r²SCAN predicts that MgSnAs2 (space group No. 160) (remark: doubtful: the average over energy may be far from the value at the Fermi level itself, and can even change the other way) has a density of states within about 0.4 eV of the Fermi level of 0.081 states/eV per atom. GGA-PBEsol gives ZrTi3Si8 (space group No. 8) a density of states within about 0.4 eV of the Fermi level of 0.281 states/eV per atom. r²SCAN gives Ta substituting for Hf in Hf2GeSiTe2 (space group P-4m2) (1 in 8) a density of states within about 0.4 eV of the Fermi level of 0.217 states/eV per atom. GGA-PBE gives a neutral Sb-on-Pd antisite in Pd2BiSb (space group P-6m2) (32-atom cell) a density of states within about 0.4 eV of the Fermi level of 0.481 states/eV per atom. PBEsol+D3(BJ) predicts that Sn9Si7 (space group No. 35) has a density of states within about 0.4 eV of the Fermi level of 0.076 states/eV per atom. rev-vdW-DF2 predicts that a substitutional P impurity at the Se site (next to 2 Nb and 1 W) in NbWS3Se (space group No. 1) (substitution level 1/4) has a density of states within about 0.4 eV of the Fermi level of 0.493 states/eV per atom. LDA predicts that a neutral Sb monovacancy in GaSb (space group No. 119) (supercell of 32 atoms) has a density of states within about 0.4 eV of the Fermi level of 0.428 states/eV per atom. GGA-PBE predicts that a substitutional Li impurity at the Ag site in AgCuIn4 (space group No. 97) (substitution level 1/4) has a density of states within about 0.4 eV of the Fermi level of 0.365 states/eV per atom. GGA-PBEsol gives a substitutional O impurity at the N site (site 2 of 3) in Ti3NbCN3 (space group No. 160) (16.7% O doping) a density of states within about 0.4 eV of the Fermi level of 0.460 states/eV per atom. r²SCAN predicts that Hf4Zr3IrSi8 (space group Pm) has a density of states within about 0.4 eV of the Fermi level of 0.376 states/eV per atom. vdW-DF-cx predicts that a substitutional Y impurity at the Zr site (site 3 of 3) in Hf3Zr2Sn (space group No. 25) (substitution level 1/8) has a density of states within about 0.4 eV of the Fermi level of 0.947 states/eV per atom. GGA-PBEsol predicts that TaNb2Co3Ge2Si (space group No. 38) (remark: doubtful: the average over energy may be far from the value at the Fermi level itself, and can even change the other way) has a density of states within about 0.4 eV of the Fermi level of 0.814 states/eV per atom. r²SCAN predicts that V substituting for Ta (site 2 of 2) in TaSiC2 (space group P3m1) (25% V) has a density of states within about 0.4 eV of the Fermi level of 0.257 states/eV per atom. r²SCAN gives a neutral Ge-on-Si antisite in Pt4GeSi (space group C2/m) (24-atom cell) a density of states within about 0.4 eV of the Fermi level of 0.245 states/eV per atom. SCAN gives CuSn4 (space group No. 68) a density of states within about 0.4 eV of the Fermi level of 0.401 states/eV per atom. GGA-PBEsol predicts that a neutral Sn-on-Ge antisite (next to 1 Si and 3 Sn) in SnSi2Ge3 (space group P3m1) (24-atom cell) has a density of states within about 0.4 eV of the Fermi level of 0.125 states/eV per atom. LAK predicts that a substitutional Cd impurity at the Zn site in ZnPb (space group No. 221) (substitution level 1/16) has a density of states within about 0.4 eV of the Fermi level of 0.435 states/eV per atom. GGA-PBE gives RuNiAgAl2 (space group I4mm) a density of states within about 0.4 eV of the Fermi level of 0.425 states/eV per atom. revPBE predicts that a substitutional Zn impurity at the Co site in CoNiSi4 (space group No. 123) (substitution level 1/4) has a density of states within about 0.4 eV of the Fermi level of 0.258 states/eV per atom. GGA-PBEsol gives a substitutional Si impurity at the As site (next to 4 Nb and 2 Ta) in TaNb3As2P2 (space group No. 25) (12.5% Si doping) a density of states within about 0.4 eV of the Fermi level of 0.281 states/eV per atom. LDA gives Al2Cu (space group No. 164) a density of states within about 0.4 eV of the Fermi level of 0.256 states/eV per atom. GGA-PBEsol gives a substitutional In impurity at the Au site in B20 AuBe (12.5% In doping) a density of states within about 0.4 eV of the Fermi level of 0.184 states/eV per atom. r²SCAN gives a neutral Ni-on-Mo antisite (next to 8 Al and 2 Cu) in Mo2CuNiAl8 (space group P4/mmm) (24-atom cell) a density of states within about 0.4 eV of the Fermi level of 0.321 states/eV per atom. RPBE gives a neutral Nb monovacancy (site 1 of 2) in TaNb3C4 (space group No. 187) (supercell of 32 atoms) (remark: doubtful: the average over energy may be far from the value at the Fermi level itself, and can even change the other way) a density of states within about 0.4 eV of the Fermi level of 0.350 states/eV per atom.